{"formula": "C2HgN2Te2", "sg": "P21/c", "xc": "LDA", "hole eff. mass (directional harmonic avg.) [m₀]": 1.004}
{"formula": "Y2SeH4", "sg": "#166", "xc": "r²SCAN-L", "hole eff. mass (directional harmonic avg.) [m₀]": 0.159}
{"formula": "Ca3BAsO3", "sg": "#194", "xc": "r2SCAN", "hole eff. mass (directional harmonic avg.) [m₀]": 0.830}
{"formula": "Al5P4As", "sg": "#44", "xc": "r2SCAN", "hole eff. mass (directional harmonic avg.) [m₀]": 0.451}